Computed values

## wurtzite AlN in P63mc, Ga on Al's site next to interstitial N, charge +2, spin 1/2, about C1 symmetry, nucleus: N with 1 N at 1.18 Å and 2 Al at 1.95 to 2.00 Å, part of the defect, 1.18 Å from the atom with the most spin
PBEsol on HSE06 geometries results
a_iso(¹⁴N): -1.29 MHz
¹⁴N anisotropic hyperfine constant b (A∥ = a + 2b): 15.1 MHz
quadrupolar coupling constant C_Q for nitrogen-14: 3.80 MHz
atomic spin population (Voronoi partitioning): 0.258 electrons

## aqueous cleavage of the Si-O bond of SiF-O at a corner of the cube Si8O12, whose other corners bear H (a cluster model of SiO2) by HF2⁻, associative pathway, 3 additional explicit waters, etchant concentration 1 mol/L
r2SCAN-D4/SMD//B3LYP-D4 results
remark: this method missed its lab check
ΔG_RC relative to isolated reactants (T = 25 °C): 26.4 kJ mol⁻¹
Gibbs free energy of the first transition state (Si-F bond formation) relative to the separated reactants at 25 °C: 42.3 kJ mol⁻¹
relative Gibbs energy of intermediate 1 (adduct, 25 °C, separated reactants = 0): 24.3 kJ mol⁻¹
Gibbs free energy of TS2 (Si–F bond formation with H transfer) relative to the separated reactants at 25 °C: 39.0 kJ mol⁻¹
Gibbs free energy of the second intermediate (adduct) relative to the separated reactants at 25 °C: 25.1 kJ mol⁻¹
relative free energy ΔG of the adduct INT3 at 25 °C with the separated reactants as reference: 17.2 kJ mol⁻¹

## beta-Ga₂O₃ in C2/m, Va_Ga-Hᵢ associate, 4-fold O-coordinated Ga site, mean distance 1.84 Å, total magnetic moment 2 μB for q = +2 and 1 μB for q = +1
r²SCAN results
remark: the same atoms are lower as another defect; one vibration describes it poorly; from an extrapolated curve; such values missed their lab check
Huang-Rhys parameter for charge state +2, from the relaxed geometry of charge state +1: 49

## monoclinic HfO₂, Ba_Hf-W_Hf associate, charge -2, spin 1, about C1 symmetry, nucleus: Hf with 7 O at 1.93 to 2.48 Å, 3.53 Å from the atom with the most spin
HSE06 results
remark: hardly checked against measurements for such a metal; the isotropic part lacks core polarization
A_iso(¹⁷⁷Hf): 5.90 MHz
¹⁷⁷Hf anisotropic hyperfine parameter b (A∥ = a + 2b): 0.45 MHz

## B substituting for Si, plus added H, near the SiO₂/Si(001) interface in structural model 2, 0.6 Å into the a-SiO₂ from interface 1
HSE06 results
remark: one site in one model
net spin magnetic moment in charge state +2: 0.00 Bohr magnetons

## the first intermediate in the aqueous cleavage of the Si-Ge bond of SiH2(GeH3)-GeH3 (a cluster model of SiGe) by OH⁻, no further explicit waters, etchant at 1 mol/L, associative path; at this point: adduct
B3LYP-D4/C-PCM results
length of the Si–Ge bond to the leaving group: 2.598 angstrom
new Si–O bond length: 1.723 angstrom
∠(new ligand–central atom–leaving group): 84 °

## CoSi2, open step along [11-2] on the (111) surface, fluorite structure, unreconstructed, terrace ending in a whole Si-Co-Si layer, one layer high, from the vicinal (597) surface with terraces 13.2 Å wide, second lowest-energy edge termination in PBEsol at midway chemical potentials, whose least coordinated atom is Si with 5 neighbours, stoichiometric, for the Co atom with 6 neighbours within 2.76 Å
GGA-PBEsol results
outward relaxation perpendicular to the vicinal surface relative to the bulk-terminated position: -0.02 angstrom
mean bond strain with respect to the bulk crystal: -0.4 %
ε_d − E_F (occupied states only): -1.96 eV

## 4H-SiC, S_C-Fᵢ associate, 4H host, defect of charge -1 at the C site having 4 Si atoms between 1.88 and 1.90 Å away
r²SCAN results
remark: such values missed their lab check
initial-state ΔE_B(C 1s) w.r.t. perfect crystal (avg. of 2 atoms at r = 2.6 Å from defect center, lower-valued of 2 site types at this r): -0.46 eV
average initial-state C 1s core-level shift (CLS, binding-energy scale) from pristine bulk for 2 atoms in the shell 2.6 Å from the defect center, higher in value of the shell's 2 environments: -0.18 eV
C 1s E_B(defective) − E_B(pristine) in the initial-state picture for an atom 3.5 Å from the defect centre: -0.53 eV
C 1s E_B(defective) − E_B(pristine) in the initial-state picture for an atom 3.8 Å from the defect centre: -0.37 eV
C 1s E_B(defective) − E_B(pristine) in the initial-state picture for an atom 4.0 Å from the defect centre: -0.47 eV
C 1s E_B(defective) − E_B(pristine) in the initial-state picture for an atom 5.6 Å from the defect centre: -0.45 eV

## one boron atom on free-standing monolayer hexagonal BN with a six-atom pore (one missing hexagon)
RPBE-D3(0) on r2SCAN+rVV10 geometries results
remark: barely checked against measurements
BE at the most stable site (vs. gas-phase atom, positive if bound): 6.49 eV
deepest-site energy with respect to the adsorbed atom on the undefected layer: -5.92 eV

## CF₄ adsorbed on bare hexagonal La₂O₃(0001), undissociated, 0.83 molecules/nm²
r2SCAN+rVV10 results
remark: not checked against measurements
ΔE_ads (negative means binding): -0.29 eV

## amorphous phase of SnO₂, reaction Sn-O + H2O → Sn-OH + H-O of one molecule with one Sn-O bond, for one representative 2.05 Å Sn–O bond, attacked Sn coordinated by 6 O, leaving O by 3 Sn, at 102° and 130° to the breaking bond
rev-vdW-DF2 on r2SCAN+rVV10 geometries results
remark: barely checked against measurements; a learned potential made the glass; other bonds change too; probably about 0.2 eV too low, to judge by coupled cluster on molecules; the search is unsure in glasses with a metal; includes the molecule's move from another atom, where it may react more easily; the attacked bond doesn't fully break
activation energy relative to the molecule's lowest-energy state next to the bond: 0.13 eV

## Ta2Si in I4/mcm, free-standing 1.03 nm thick (100) film, 10 atomic layers, both faces Si-terminated, 300 K, current along [001]
PBEsol + non-self-consistent spin-orbit coupling on rescaled r2SCAN geometries results
remark: not checked against measurements
ballistic conductance per unit width G/W: 6.28 G₀/nm
specific ballistic conductance G_b/A: 0.475 ×10¹⁵ S/m²
per-area ballistic conductance ratio (G/A)/(G/A)_bulk: 1.46
fraction of bulk conductivity at the same constant scattering time: 1.52

## a-SiO₂ with F (reconstructed), one impact of a neutral 15 eV Ar atom, incident along the normal, aimed at a point 0.1 Å from the highest atom, which is F, on a line that passes 0.10 Å from F 0.8 Å above the top and 1.02 Å from Si 0.4 Å below the top, slab at 0 K, depths below the host's highest atom, negative above it
r2SCAN molecular dynamics results
remark: the total energy wasn't well conserved; one trajectory, not a mean; a learned potential made the glass
instantaneous projectile kinetic energy (t = 111.8 fs): 0.25 eV
instantaneous projectile kinetic energy (t = 153.2 fs): 0.28 eV
instantaneous projectile kinetic energy (t = 279.1 fs): 0.38 eV
instantaneous projectile kinetic energy (t = 405.1 fs): 0.40 eV
instantaneous projectile kinetic energy (t = 573.1 fs): 0.17 eV
instantaneous projectile kinetic energy (t = 699.1 fs): 0.08 eV

## AlP (F-43m) with Ge on 6.25% of the P sites (1.5×10²¹ cm⁻³), periodic array of neutral dopants, at the undoped r2SCAN lattice, no spin-orbit coupling
r²SCAN results
remark: not checked against measurements; its carriers are neither clearly free nor bound; the valence band edge is ill-defined
ΔE on doping of the lowest split VBM level: -0.383 eV
VBM spectral weight (lowest split component): 34 %
doping shift ΔE_v of the second-lowest-energy component of the split VB edge: 0.446 eV
spectral weight in the next-to-lowest level arising from valence band edge splitting: 64 %

## metathesis reaction ScHBr₂ + BH₃ → ScH₂Br + BH₂Br in the gas phase
collision-limit rate theory on PW6B95-D3(BJ)//ωB97X-D3(BJ) results
remark: not checked against measurements; no saddle was found, and the real rate may be far lower; the pair may be trapped as a complex
log10 of an upper limit on the rate constant (cm³ molecule⁻¹ s⁻¹) at 100 °C in the high-pressure limit: -28.3
log10 of an upper limit on the rate constant (cm³ molecule⁻¹ s⁻¹) at 200 °C in the high-pressure limit: -24.0
log10 of an upper limit on the rate constant (cm³ molecule⁻¹ s⁻¹) at 300 °C in the high-pressure limit: -21.3
log10 of an upper limit on the rate constant (cm³ molecule⁻¹ s⁻¹) at 400 °C in the high-pressure limit: -19.3

## amorphous InGaZnO4 of low density (5.53 g/cm³), O atom (bonded to 1 Ga and 2 Zn; 3.92 Å from the defect) at an O vacancy holding two H (charge 0; as two H on metals; the missing O was bonded to 3 In and 1 Ga; nearest metals Ga at 1.9 Å, In at 2.3 Å, In at 2.4 Å, In at 2.8 Å and Zn at 3.3 Å)
HSE06 on r2SCAN geometries results
remark: such values missed their lab check; a learned potential made the glass; includes a lasting rearrangement of the glass
nuclear quadrupole coupling constant C_Q of ¹⁷O: 4.63 MHz

## adsorbed Al(CH₃)₂Cl on the mixed Al/Ni-terminated (110) surface of NiAl with an ethylcyclopentadienyl (EtCp) precoverage of 3.0 per nm², cell cross-section 1.64 nm^2
optB88-vdW//rev-vdW-DF2 results
remark: the same calculation in rev-vdW-DF2 missed its lab check on clean surfaces; it may split as it lands; the clean surface's cell may differ in width; it binds differently on the clean surface
ΔE_ads relative to the clean surface (positive = weaker adsorption): 0.16 eV

## Si₀.₅Ge₀.₅(100)-2×1 capped with one F per dimer atom, etch step F(g) → F (on its neighbour Si), with none of the surface's bonds parted, though Ge-Si is stretched to 3.0 Å (the first reaction of F• near the Ge-Si back bond of (*Si)2(*SiF)GeF), near the site: one Si atom starts bonded to Si at 2.35, Ge at 2.39, Ge at 2.40, Ge at 2.40 Å, 1.22 nm² cell
rev-vdW-DF2//r2SCAN+rVV10 results
remark: not checked against measurements; its electronic state is in doubt; one random arrangement of the alloy
product energy with respect to the separated reactants: -3.97 eV

## gaseous ZnMe(NC4H8), name: methyl(pyrrolidino)zinc
CCSD(T)//ωB97X-D3(BJ) results
remark: not checked against measurements; the ion is at best metastable
adiabatic EA: -0.29 eV
vertical detachment energy (VDE) of the anion: 0.65 eV

## fluorinated (0001) surface of α-Al₂O₃ with 15.3 bridging F per nm², recoil ejection of Al from the surface, kick along the outward normal to the Al atom, which has 6 Al-O bonds to the surface and lies 2.89 Å below the highest atom, 1.37 nm² cell at 0 K, one trajectory after a recoil of 16.96 eV, the departing fragment being the kicked atoms with any ligands that hung on them, less any that have broken away
r2SCAN molecular dynamics results
normal kinetic energy of the departing fragment at 50.58 fs: 1.00 eV
normal kinetic energy of the departing fragment at 80.56 fs: 0.28 eV
normal kinetic energy of the departing fragment at 107.56 fs: 0.81 eV
normal kinetic energy of the departing fragment at 128.56 fs: 1.12 eV
normal kinetic energy of the departing fragment at 143.55 fs: 1.05 eV

## gas-phase dissociation ScEt2(OH)⁺ → ScEt(OH) + C2H5⁺
ωB97M-V//ωB97X-D3(BJ) results
remark: not checked against measurements
dissociation energy at 0 K: 3.52 eV

## reaction Ru(cymene)(chd)* → Ru(cyclo[CH2CHCHCHCHCH])(cymene)* + H* on Ru(0001) precovered with 5.0 O per nm², 1.59 nm² cell, chd: 1,3-cyclohexadiene, cymene: p-cymene
harmonic transition-state theory on RPBE//rev-vdW-DF2 results
remark: may be too fast, as any rise to the separated fragments isn't counted; the reactant is unbound in this method, so this means little
log10 k_fwd (s⁻¹) at 200 °C: 2.8
log10 k_fwd (s⁻¹) at 300 °C: 4.6
log10 k_fwd (s⁻¹) at 400 °C: 5.9

## Hf(NH₃)Cl₃(a) → Hf(NH₂)Cl₃(a) + H(a) on HfN(100)-Hf/N
RPBE//rev-vdW-DF2 results
remark: this method puts whole depositions too far uphill
surface reaction energy ΔE, each adsorbate in its own cell: -1.54 eV

## NiSi₂ in Fm-3m, randomly distributed Cu_Si substitutional defects, 9% of Si sites, equivalent to 5.8 per 100 total lattice sites
GGA-PBEsol results
minimum Cu–Cu nearest-neighbor distance: 2.63 angstrom
minimum Cu–Ni nearest-neighbor distance: 2.38 angstrom
minimum Cu–Si nearest-neighbor distance: 2.47 angstrom
minimum Ni–Ni nearest-neighbor distance: 3.55 angstrom
minimum Ni–Si nearest-neighbor distance: 2.22 angstrom
minimum Si–Si nearest-neighbor distance: 2.59 angstrom

## SiCl₂CH₃(ads) → SiClCH₃(ads) + Cl(ads) on C54-TiSi₂(131) (Si/Ti termination, a < b < c)
rev-vdW-DF2 results
remark: not checked against measurements
surface reaction energy ΔE, each adsorbate in its own cell: -0.37 eV

## amorphous In-Zn-O with In:Zn = 2:1, O atom (bonded to 2 In and 2 Zn; 3.52 Å from the defect) at an O vacancy holding one H (charge +1; as H on metal; the missing O was bonded to 3 In and 1 Zn; nearest metals In at 2.0 Å, Zn at 2.2 Å, In at 2.2 Å, In at 2.7 Å and Zn at 3.3 Å)
r²SCAN results
remark: such values missed their lab check; a learned potential made the glass
nuclear quadrupole coupling constant C_Q of ¹⁷O: -0.59 MHz
EFG asymmetry parameter η: 0.85

## amorphous In-Zn-O with In:Zn = 5:1, O atom (neighbours In at 2.04 Å (which has 5 O), In at 2.08 Å (5 O), In at 2.20 Å (6 O)), defect-free quenched configuration #5, spectral broadening 1 eV, measured ZnO peak used as the energy calibration standard
r2SCAN with half a core hole results
remark: such values missed their lab check; a learned potential made the glass
O K-edge NEXAFS peak position (5th of 5): 546.5 eV

## ferroelectric Pca2_1 HfO₂(001) film sandwiched between Mo(110) electrodes under short-circuit conditions, 8 cation planes thick, bcc Mo strained to fit the film, abrupt single-domain model, polarization counted from cubic fluorite, with 1/2 O added and 1/2 H added for each outermost cation at its top interface, at the bottom electrode
TASK on r2SCAN+rVV10 geometries results
remark: the same calculation in r2SCAN+rVV10 missed its lab check; includes any change in the interface's bonding
n-type Schottky barrier for P away from the electrode relative to P toward it: -0.54 eV

## N on O's site with added H near the interface of amorphous Al2O3 on amorphous InGaZn4O7, 6.4 Å into the amorphous InGaZn4O7 from interface 1
HSE06 results
remark: one site in one model; this method missed its lab check
isotropic N-14 hyperfine coupling constant of the atom with the largest spin density, charge state +5: 40.0 MHz

## second transition state in the aqueous cleavage of the Si-Si bond of SiH(OH)-SiH2 in the ring SiH(OH)(SiH2)5 (a cluster model of amorphous silicon) by OH⁻, 3 further explicit waters, etchant at 1 mol/L, associative path; at this point: Si-Si breaks
B3LYP-D4/C-PCM results
d(Si–Si) for the bond to the leaving group: 3.068 angstrom
imaginary-mode frequency ν_i (magnitude): 50 1/cm

## a-In–Ga–Zn–O with cation ratio In:Ga:Zn = 3:1:1, O atom (bonded to 4 In at 2.15 to 2.34 Å), defect-free quenched configuration #6
r2SCAN with semicore states results
remark: such values missed their lab check; a learned potential made the glass
nuclear quadrupole coupling constant C_Q of ¹⁷O: 3.79 MHz

## Ni_4 cluster adsorbed on Pt(111), lowest total energy among the structures sampled, no cluster-surface reaction
RPBE results
remark: the same calculation in r2SCAN+rVV10 missed its lab check
E_b = [n E_adatom/slab − E_cluster/slab − (n − 1) E_slab]/n: 0.19 eV
dissociation energy for loss of one atom as an isolated adatom: 0.25 eV
E/atom above the bulk metal: 0.56 eV
E_b/n relative to isolated gas-phase atoms (positive = bound): 3.58 eV
E_frag (2 + 2 atoms, fragments adsorbed): 0.58 eV